Calculated properties

crystal	symmetry	case	functional	remark	result
TaTiW2	P4/mmm	-	EAM (force field)	-	energy relative to the Fm$\bar{3}$m ordering -33.42 meV per atom
AuYBa$_2$O$_6$	No. 123	P4/mmm chemical order, 67% hetero-pairs	LDA	doubtful: it includes the strain energy of another functional's geometry	energy relative to the Fm$\bar{3}$m ordering 78.43 meV per atom
Sr2HfNiO6	No. 123	P4/mmm-ordered, unlike-pair fraction 67%	MACE-MPA-0 (machine-learned potential)	-	energy relative to the Fm$\bar{3}$m ordering 10.60 meV per atom
Fe$_2$MnSi	No. 221	-	PET-OMat-S (machine-learned potential)	not the ground state	energy relative to the Fm$\bar{3}$m ordering 76.18 meV per atom
MgNi2Ga	P4/mmm	-	optB86b-vdW	doubtful: it includes the strain energy of another functional's geometry	energy relative to the Fm$\bar{3}$m ordering 15.99 meV per atom
ordered Ni$_3$Si$_{0.5}$Ge$_{0.5}$	No. 123	P4/mmm chemical order, 33% hetero-pairs	PET-OMAD-S (machine-learned potential)	-	energy relative to the Fm$\bar{3}$m ordering -5.316 meV per atom
InFeIr2	P4/mmm	P4/mmm order with 33% unlike pairs	r2SCAN	doubtful: it includes the strain energy of another functional's geometry	energy relative to the Fm$\bar{3}$m ordering 2.000 meV per atom
Sr2HgSn	Pm-3m	-	r2SCAN	doubtful	energy relative to the Fm$\bar{3}$m ordering 79.06 meV per atom
Zr$_6$Hf$_2$ON	No. 123	P4/mmm chemical order, 33% hetero-pairs	SevenNet-l3i5 (machine-learned potential)	-	energy relative to the Fm$\bar{3}$m ordering 9.102 meV per atom
InAg$_2$Gd	No. 221	-	mBEEF	doubtful: it includes the strain energy of another functional's geometry	energy relative to the Fm$\bar{3}$m ordering 152.4 meV per atom
Co$_2$TiGe	No. 221	-	PBEsol	-	energy relative to the Fm$\bar{3}$m ordering 164.6 meV per atom; Poisson's ratio (Voigt–Reuss–Hill average) 0.392
GaCo$_2$Hf	No. 123	-	r2SCAN	doubtful: it includes the strain energy of another functional's geometry	energy relative to the Fm$\bar{3}$m ordering 157.3 meV per atom